Computed values

At the GGA-PBE level, orthorhombic FeGa2 in Fddd, No. 70 shows a net magnetization of 0.00 μB/atom.
At the r2SCAN meta-GGA level, cubic Ti3MnC3N in Pm-3m, No. 221 shows a highest magnetic moment on any atom of 2.78 μ_B, a μ0M of 0.45 T, an absolute DOS spin polarization at EF of 19 % and an energy gain of the FM state over the most stable alternative spin configuration of 47 meV per magnetic atom.